DFT results

| Compound | Space group | System | Method | Computed smallest direct gap [eV] |
|---|---|---|---|---|
| rubidium telluride | P6_3/mmc | pressure: 6 GPa | GW (G0W0 from LDA) | 3.382 |
| CsLiPb2Cl6 | P4/mmm | at 3 GPa | revTPSS | 2.222 |